Formula, Space group, System, Method, Result, measured
alpha-quartz SiO2, P3221, "(0001) surface, film 9.1 angstroms in thickness", DFT (PBE), electron affinity 4.56 eV, SiO2 (amorphous): electron affinity 0.9 eV (298 K)
Y2Sc2AlN5, Cm, "Pb substituting for Sc (site 1 of 2), 16.7% Pb", vdW-DF-cx, calculated maximum gap around the Fermi energy 0.299 eV; calculated highest occupied to lowest unoccupied eigenvalue gap 0.085 eV, -